We ran HISS on S substituting for N in Y6In2NO in Fm-3m (14.3% S) and found that its density of states within about 0.4 eV of the Fermi level is 0.432 states/eV per atom.